{"formula": "orthorhombic Pb₄Te₂SSe", "sg": "Pmmm", "xc": "HSE06", "remark": "doubtful: it includes the strain energy of another functional's geometry", "formation energy referenced to the Pmmm phases of Pb₄S₃Se and Pb₄Te₃Se [meV per atom]": 49.31}